Simulation summary

Formula & Symmetry & System & Theory & Remark & Result \\
\hline
bulk GaAs (F-43m) in which 1.56% of the gallium sites are occupied by aluminum (impurity density 3.4×10²⁰ cm⁻³) & - & periodic array of neutral dopants, at the undoped r2SCAN lattice, no spin-orbit coupling & TASK on r2SCAN geometries & not checked against measurements & conduction band velocity normalized to the undoped band's at the level one electron per dopant would reach (corrected for the dopant array's band folding) 1; spectral weight of the unfolded conduction band at the hypothetical EF for n = N_dopant 99 %; Al character of the conduction band at the Fermi level corresponding to one electron per dopant 0.2 %; replaced-atom character of the undoped conduction band at the energy corresponding to a filling of one electron per dopant 1.0 % \\
monoclinic HfO₂ & P2₁/c & Ba(Hf)-W(Hf), charge -1, spin 1/2, about C1 symmetry, nucleus: W with 6 O at 1.76 to 2.11 Å, part of the defect and with the most spin & HSE06 & transition-metal guests' couplings missed their lab check; much of the isotropic part may be the PAW potential's error; the PAW potential made test molecules' isotropic parts too large; the orbital term is left out, and may be large; the isotropic part lacks core polarization; in a test radical the isotropic part was over 25% off the all-electron value & smallest-magnitude principal value of A(¹⁸³W) -133 MHz; tungsten-183 principal hyperfine parameter (middle by magnitude) -153 MHz; ¹⁸³W principal hyperfine coupling constant of largest magnitude -256 MHz \\
SiCl₄ on CoSi(100) (Co/Si termination) precovered by 1,4-diisopropyl-1,4-diazabutadiene at 0.6 per nm² & - & 1.56 nm² cell, iPr-dad: 1,4-diisopropyl-1,4-diazabutadiene & rev-vdW-DF2 & this method missed its lab check on clean surfaces; the clean surface's cell may differ in width & ΔΔE_ads vs. clean surface (positive = weaker binding) -0.06 eV \\
second transition state in the aqueous oxidation of the Ge-Ge bond of GeH(OH)2-GeH3 (a cluster model of germanium) by H2O2 with HCl & - & 3 further explicit waters, etchant at 1 mol/L, its parts already together, multistep oxidation; at this point: Ge-O forms, Ge-Ge breaks, O-O breaks and H transfer & B3LYP-D4/C-PCM & - & Ge-Ge bond distance (bond to the leaving group) 2.600 Å; absolute value of the imaginary frequency 537 cm^-1 \\
cubic SiC (3C, F-43m) with 3.12% of the carbon atoms replaced by oxygen (1.5×10²¹ cm⁻³) & - & periodic array of neutral dopants, at the undoped r2SCAN lattice, site symmetry 3m, no spin-orbit coupling & r2SCAN & not checked against measurements; another form is close in energy, and other methods may prefer it & free electrons per dopant 2 \\
amorphous In-Ga oxide (In:Ga = 2:1) & - & In atom (neighbours O at 2.13, 2.16, 2.19 and 2.20 Å; H at 1.83 Å; nearest metal Ga at 3.04 Å; 1.82 Å from the defect) at an O vacancy holding one H (charge -1; as H on metal; the missing O was bonded to 4 In; nearest metals In at 2.0 Å, In at 2.2 Å, In at 2.4 Å, In at 2.6 Å and Ga at 3.4 Å) & HSE06 ΔSCF on r2SCAN geometries & not checked against measurements; a learned potential made the glass; it may ionize in a larger cell; metals trap two of the electrons, and in HSE06 such forms are almost never as stable as charge +1; includes a lasting rearrangement of the glass; without the cell's charged background, about 0.2 eV higher per unit of positive charge & In 3d BE shift vs. mean In BE of the defect-free film 0.60 eV \\
Ga1 In1 O4 Zn1 & P2/m & W(In)-V(Ga), with its cations ordered, on the In site with 6 O neighbours at a mean 2.19 Å, net spin 0 μB at charge 0 and 1 μB at charge -1, in a metastable form at charge 0 & DD-r2SCAN + one-dimensional multiphonon theory with HSE06 coupling & the same atoms are lower as another defect; such values missed their lab check badly, and real capture can be far faster & direct multiphonon electron capture cross-section at room temperature, charge state 0 4.9e-15 cm² \\
alpha-Al2O3 & R-3c & C on Al's site next to C on O's site, charge 0, spin 1/2, about C1 symmetry, nucleus: O with 4 Al at 1.83 to 2.00 Å, 2.6 Å from the atom with the most spin & HSE06 & - & isotropic hyperfine interaction with the oxygen-17 nucleus -30.7 MHz; axial component of the ¹⁷O hyperfine tensor, (A∥ − A_iso)/2 -9.03 MHz; oxygen-17 quadrupole coupling constant (QCC) 2.34 MHz; asymmetry of the EFG tensor 0.54; spin density integrated over the atom's Voronoi cell 0.055 electrons; Ns↑ − Ns↓ in the atom's PAW sphere 0.004 electrons \\
HfOF₂ in the amorphous phase & - & reaction Hf* + 4 F* + 4 Ga(NMe2)3(g) → Hf vacancy + Hf(NMe2)4(g) + 4 GaF(NMe2)2(g) at a top Hf atom (originally bonded to 6 F), 1.39 nm² cell & RPBE//r2SCAN+rVV10 & r2SCAN+rVV10 missed its lab check on which materials etch; one site of one small amorphous model & overall reaction energy, normalised to the number of atoms removed 2.33 eV \\
ordered In₀.₂₅Al₀.₇₅P & P4̄3m & point defect Ge(Al), an ordered alloy, with the pure elements as reservoirs & r2SCAN with HSE06 band edges & not checked against measurements & formation energy (EF = Eg/2) 1.58 eV; most stable charge state with the Fermi level at midgap 1 e \\
amorphous In-Ga-Zn oxide (In:Ga:Zn = 1:3:6) & - & Zn atom (bonded to 5 O; 3.48 Å from the defect) at interstitial H (charge +1; as a hydroxyl; nearest metals Ga at 2.5 Å, Zn at 2.6 Å, In at 3.0 Å, Zn at 3.0 Å and Zn at 3.1 Å) & HSE06 on r2SCAN geometries & such values missed their lab check; a learned potential made the glass & ⁶⁷Zn quadrupole coupling constant (C_Q) 18.8 MHz \\
gas-phase ion-pair formation e⁻ + SeH(SMe) → SeH⁻ + SMe⁺ (rearranged) + e⁻ & - & - & ωB97M-V//ωB97X-D3(BJ) & not checked against measurements & thermochemical reaction threshold ΔE(0 K) 8.08 eV \\
near-interfacial V_O in an amorphous ZrO₂/SiO₂ bilayer, both layers amorphous & - & 4.1 Å into the amorphous SiO2 from interface 2, at a site bonded to 2 Si, Fermi level at the VBM of amorphous ZrO2, against O2 molecules & HSE06 & one site in one model; not checked against measurements & E_form(q = +1) 4.25 eV; E_form(q = 0) 5.56 eV \\
bixbyite In₂O₃ & - & N(O)-V(In), on the In site with 6 O neighbours at a mean 2.19 Å, net spin 1 μB at charge +1 and 2 μB at charge 0, in a metastable form at charge +1 & HSE06 & one charge is never the lowest (negative U); such barriers missed their lab check, and real ones can be far lower & classical barrier for electron capture at charge state +1 (configuration-coordinate diagram) 0.11 eV \\
an N vacancy near the interface of Si3N4 on the polar faces of GaN & - & 1.5 Å into the amorphous Si3N4 from interface 1, the Ga face, (0001), of GaN against Si3N4 & r2SCAN & one site in one model; the defect moves or rebonds away from this site; the same calculation in HSE06 missed its lab check & +1/-1 CTL relative to the GaN VBM 1.67 eV \\
the aqueous cleavage of the Si-Ge bond of Si(GeH3)(OH)2-GeH3 (a cluster model of SiGe) by water & - & 1 further explicit water, in pure water, direct path with no adduct & ωB97M-V/SMD//B3LYP-D4 & this method missed its lab check & free energy of the pre-reaction complex with respect to the isolated reactants at 25 °C 12.3 kJ mol⁻¹; Gibbs free energy of the first transition state (Si–O formation, Si–Ge cleavage and H transfer) relative to the separated reactants at 25 °C 87.5 kJ mol⁻¹; Gibbs free energy change from the separated reactants to the bond-cleaved intermediate bearing a new group on the central atom at 25 °C 81.2 kJ mol⁻¹; Gibbs energy ΔG of transition state 2 (transfer of hydrogen) relative to the infinitely separated reactants at 25 °C 81.7 kJ mol⁻¹; ΔGPC relative to isolated reactants (T = 25 °C) -83.3 kJ mol⁻¹ \\
RP-phase Sr₃Ti₂O₇ & - & (001) film at +0.5% biaxial strain, space group I4/mmm, the ideal Ruddlesden-Popper cell's axes a ≤ b & r2SCAN+rVV10 & this method missed its lab check; r2SCAN+rVV10 missed a lab check of how strain shifts anatase's soft mode & fractional soft-mode contribution to ε_ion along a 0.80; relative contribution of the soft mode to the lattice dielectric constant along b 0.80 \\
Zn at the Σ9 (111)/(-1-15)[1-10] asymmetric tilt grain boundary in fcc Cu & - & substituting for Cu 1.4 Å from the boundary plane, one solute atom per 1.00 nm² & r2SCAN & this method missed its lab check & ΔE_seg (bulk Cu substitutional reference, negative = exothermic segregation) -0.06 eV \\
gas-phase reaction WO₂(CH₃O)Cl + CH₃OH → WO₂(CH₃O)₂ + HCl & - & - & transition-state theory with Eckart tunneling on CCSD(T)//ωB97X-D3(BJ) & the same calculation in ωB97M-V missed its lab check on rates; its basis overbinds saddles with such heavy atoms, so the barrier is probably too low & base-10 logarithm of the limiting high-pressure rate constant k∞ in cm³ molecule⁻¹ s⁻¹ at 100 °C -17.6; base-10 logarithm of the limiting high-pressure rate constant k∞ in cm³ molecule⁻¹ s⁻¹ at 200 °C -17.1; base-10 logarithm of the limiting high-pressure rate constant k∞ in cm³ molecule⁻¹ s⁻¹ at 300 °C -16.6; base-10 logarithm of the limiting high-pressure rate constant k∞ in cm³ molecule⁻¹ s⁻¹ at 400 °C -16.3 \\
an O vacancy with added 2 H near the interface of amorphous HfO2 on monolayer MoS2 & - & 1.1 Å into the amorphous HfO2 from interface 1 & HSE06+D3(BJ) & one site in one model; the defect moves or rebonds away from this site; a lower structure may be missing; the passivant doesn't stay bonded at the defect; not checked against measurements & binding energy (positive if bound) relative to 2 free H atoms (Fermi level at the VBM of monolayer MoS2) 8.68 eV; binding energy (positive if bound) relative to 2 free H atoms (Fermi level at mid-gap of monolayer MoS2) 6.56 eV; binding energy (positive if bound) relative to 2 free H atoms (Fermi level at the CBM of monolayer MoS2) 4.44 eV \\
a-InGaZnO (In:Ga:Zn = 2:3:1) & - & O atom (neighbours Ga at 1.82 Å (which has 4 O), In at 2.05 Å (5 O), In at 2.15 Å (6 O); 1.91 Å from the defect) at an O vacancy (charge +2; the missing O was bonded to 2 In, 1 Ga and 1 Zn; nearest metals In at 2.3 Å, In at 2.6 Å, Zn at 2.7 Å, Ga at 2.7 Å and In at 3.4 Å) & LAK with a full core hole on r2SCAN geometries & such values missed their lab check; a learned potential made the glass & O K-edge XAS onset shift vs. the same atom in the defect-free structure 0.50 eV; centre-of-gravity shift of the O K-edge absorption spectrum with respect to the same atom in the defect-free cell 0.12 eV \\
indium gallium oxide (amorphous, 1 In per 2 Ga) & - & O atom (of those within 4 Å) whose 1s level changes most at an O vacancy holding one H (charge -1; with two electrons trapped on metals) & HSE06 ΔSCF on r2SCAN geometries & not checked against measurements; a learned potential made the glass; without the cell's charged background, about 0.2 eV higher per unit of positive charge; some sites may ionize in a larger cell; some sites aren't minima in HSE06; some sites include a lasting rearrangement of the glass; most sites are probably less stable than at charge +1 & mean shift in O 1s core-electron binding energy (ΔCEBE) across 25 sites, measured from the oxygen average in the defect-free film -0.26 eV; minimum ΔEB(O 1s) over 25 sites, referenced to the mean for O in the defect-free film -1.19 eV; highest O 1s core-level shift among 25 sites, relative to the mean O 1s binding energy of the defect-free film 0.69 eV; mean O 1s core-level binding-energy shift over the 5 sites bonded to 3 Ga (relative to the O mean in the defect-free film) 0.27 eV; O 1s XPS binding energy shift from the oxygen average of the defect-free film, mean of the 6 sites coordinated to 2 In and 1 Ga -0.86 eV; O 1s XPS binding energy shift from the oxygen average of the defect-free film, mean of the 3 sites coordinated to 2 In and 2 Ga -0.25 eV \\
the gas-phase ligand exchange Al(CH3)2Cl + BCl3 → Al(CH3)Cl2 + BCl2CH3 & - & - & PBE0-D3(BJ)//ωB97X-D3(BJ) & not checked against measurements & 298 K reaction enthalpy -95.1 kJ mol⁻¹ \\
zincite (ZnO) & - & In(Zn)-Li(Zn), charge 0, atom: In with 4 O at 2.02 to 2.10 Å, part of the defect & r2SCAN ΔSCF & such values missed their lab check, which had only other elements & In 3d XPS chemical shift vs. In on the Zn site (q = +1) -0.51 eV; initial-state contribution to the In 3d core-level shift relative to substitutional In on the Zn site in charge state +1 -0.53 eV; final-state component of the In 3d CLS (vs. In_Zn with q = +1) 0.02 eV \\
glassy MgAl₂O₄ & - & one H2 molecule, at one cell's bottleneck, in a ring of 4 Al, 1 Mg and 5 O atoms, centred 1.55 Å from the nearest atom of the undisturbed glass, closest contact H to O 1.89 Å & r2SCAN on r2SCAN+rVV10 geometries & not checked against measurements; a learned potential made the glass & gas permeation barrier, taken as the maximum insertion energy along the easiest path through the glass with respect to the free gas 1.96 eV; overall diffusion barrier along the optimal minimum-energy path (MEP) through the glass, referenced to the lowest-energy site 1.87 eV \\
A-type La₂O₃ & - & N(O)-Si(La), charge +2, on the O site with 4 La at 2.37 to 2.45 Å, atom: N with 1 O at 1.54 Å, 1 Si at 1.77 Å and 2 La at 2.61 to 2.66 Å, part of the defect & r2SCAN ΔSCF & such values missed their lab check & N 1s XPS chemical shift vs. N on the O site (q = -1) 3.46 eV; initial-state contribution to the N 1s core-level shift relative to substitutional N on the O site in charge state -1 2.74 eV; final-state component of the N 1s CLS (vs. N_O with q = -1) 0.72 eV \\
cleavage of the Ge–Si bond by aqueous F⁻ in the GeH₂(SiH₃)-SiH₃ cluster model of SiGe & - & 2 further explicit waters, etchant at 1 mol/L, direct path with no adduct & ωB97M-V/SMD//B3LYP-D4 & this method missed its lab check; ωB97M-V's barriers for Ge and SiGe are far above those from measured etch rates & electronic part (gas phase) of the Gibbs activation barrier at 25 °C 24.5 kJ mol⁻¹; continuum solvation contribution to ΔG‡ at 25 °C 82.8 kJ mol⁻¹; zero-point vibrational energy (ZPVE) contribution to the Gibbs energy of activation at 25 °C -0.3 kJ mol⁻¹; ΔH_therm contribution to ΔG‡(25 °C) 2.5 kJ mol⁻¹; entropic contribution (−TΔS‡) to the Gibbs free energy of activation at 25 °C 43.3 kJ mol⁻¹ \\
gallium zinc oxide (amorphous, 1 Ga per 2 Zn) & - & Zn atom (bonded to 4 O; 2.55 Å from the defect) at interstitial H (charge +1; as a hydroxyl; nearest metals Zn at 2.2 Å, Ga at 2.5 Å, Zn at 2.5 Å, Zn at 2.9 Å and Ga at 3.0 Å) & LAK on r2SCAN geometries & such values missed their lab check; a learned potential made the glass & ⁶⁷Zn quadrupole coupling constant (C_Q) 22.6 MHz \\
gaseous Mn2(C8H6)(CO)6 (C8H6 has SMILES C1=CC2=CC=CC2=C1) & - & from the crystal with space group P-1, 1 formula unit per primitive cell & rev-vdW-DF2 & - & dipole moment 0.00 D; lowest harmonic vibrational frequency 19 cm^-1; d_avg(Mn–C) 2.021 Å \\
gaseous BCl2(NH2) & - & name: aminodichloroborane & binary-encounter-Bethe (BEB) theory on G0W0 levels//ωB97X-D3(BJ) & this method missed its lab check & σ_max (total electron-impact ionization) 11.1 Å² \\
amorphous In-Zn oxide (In:Zn = 2:1) & - & In atom (bonded to 4 O and 1 H; to 6 O without the defect; 1.92 Å from the defect) at interstitial H (charge -1; as H on metal; nearest metals In at 1.9 Å, In at 1.9 Å, In at 2.5 Å, In at 3.1 Å and In at 3.4 Å) & LAK on r2SCAN geometries & such values missed their lab check, which had only other elements; a learned potential made the glass; the structure isn't a minimum in HSE06; usually not the lowest form at this charge; includes a lasting rearrangement of the glass & ¹¹⁵In NMR quadrupolar coupling parameter C_Q 219 MHz \\
the first transition state in the aqueous oxidation of the Si-Si bond of Si(SiH3)2(OH)-SiH3 (a cluster model of silicon) by H2O2 & - & 4 further explicit waters, etchant at 1 mol/L, multistep oxidation; at this point: Si-O forms and H transfer & ωB97M-V/SMD//B3LYP-D4 & - & Wiberg bond index of the Si–Si bond to the leaving group 0.91; central Si atomic charge (IAO) 0.65 e; q_IAO(leaving Si) 0.31 e; Wiberg index for the partially formed Si-O bond 0.30 \\